formula, symmetry, theory, result
vanadium gold carbide V₃AuC₂, P6₃/mmc, r²SCAN, number of 3d electrons per vanadium atom in filled states 3.8; E_F-referenced center of mass of the occupied V 3d partial DOS -3.13 eV; number of 5d electrons per gold atom in filled states 9.6; E_F-referenced center of mass of the occupied Au 5d partial DOS -4.93 eV; number of 2p electrons per carbon atom in filled states 3.3; E_F-referenced center of mass of the occupied C 2p partial DOS -4.82 eV
barium tin oxide BaSn₃O₄, P6̄2c, r²SCAN, number of 5p electrons per barium atom in filled states 5.9; VBM-referenced center of mass of the occupied Ba 5p partial DOS -12.09 eV; number of 5s electrons per tin atom in filled states 1.5; VBM-referenced center of mass of the occupied Sn 5s partial DOS -4.58 eV; number of 5p electrons per tin atom in filled states 1.4; VBM-referenced center of mass of the occupied Sn 5p partial DOS -2.91 eV
vanadium aluminum nitride V₃Al₂N, P4₁32, r²SCAN, number of 3d electrons per vanadium atom in filled states 3.9; E_F-referenced center of mass of the occupied V 3d partial DOS -2.19 eV; number of 3p electrons per aluminum atom in filled states 2.4; E_F-referenced center of mass of the occupied Al 3p partial DOS -3.80 eV; number of 2p electrons per nitrogen atom in filled states 4.1; E_F-referenced center of mass of the occupied N 2p partial DOS -5.71 eV
iron cobalt germanide FeCo₆Ge, P6̄m2, r²SCAN, number of 4p electrons per germanium atom in filled states 3.3; E_F-referenced center of mass of the occupied Ge 4p partial DOS -5.00 eV
Tl5Sn3Br12, P-62m, r2SCAN+rVV10, number of 6s electrons per thallium atom in filled states 2.0; E_F-referenced center of mass of the occupied Tl 6s partial DOS -3.89 eV; number of 6p electrons per thallium atom in filled states 0.8; number of 5s electrons per tin atom in filled states 1.9; E_F-referenced center of mass of the occupied Sn 5s partial DOS -5.22 eV; number of 5p electrons per tin atom in filled states 1.5
scandium nickel germanide ScNi₃Ge₂, P6₃/mmc, r²SCAN, number of 3d electrons per scandium atom in filled states 1.9; E_F-referenced center of mass of the occupied Sc 3d partial DOS -2.29 eV; number of 3d electrons per nickel atom in filled states 8.9; E_F-referenced center of mass of the occupied Ni 3d partial DOS -2.13 eV; number of 4s electrons per germanium atom in filled states 1.5; E_F-referenced center of mass of the occupied Ge 4s partial DOS -9.56 eV
Ba-Pt-Au compound Ba₄PtAu, P4/mmm, r²SCAN, number of 5p electrons per barium atom in filled states 6.0; E_F-referenced center of mass of the occupied Ba 5p partial DOS -14.56 eV; number of 5d electrons per platinum atom in filled states 9.5; E_F-referenced center of mass of the occupied Pt 5d partial DOS -3.00 eV; number of 5d electrons per gold atom in filled states 9.8; E_F-referenced center of mass of the occupied Au 5d partial DOS -4.88 eV
Y-Sn compound YSn₂, Cmcm, r²SCAN, number of 4d electrons per yttrium atom in filled states 2.2; E_F-referenced center of mass of the occupied Y 4d partial DOS -2.02 eV; number of 5s electrons per tin atom in filled states 1.4; E_F-referenced center of mass of the occupied Sn 5s partial DOS -7.12 eV; number of 5p electrons per tin atom in filled states 2.7; E_F-referenced center of mass of the occupied Sn 5p partial DOS -2.47 eV